Computed values

Formula & System & Method & Aperture expansion (mean in-plane nearest-neighbor displacement away from the guest) [Å] \\
\hline
single H$_{2}$S molecule on a suspended graphene membrane with one hydrogen-passivated pore (six atoms of one ring removed, 6 edge sites, one H per site) & at the transition state for passing through & r²SCAN+rVV10 & 0.16 \\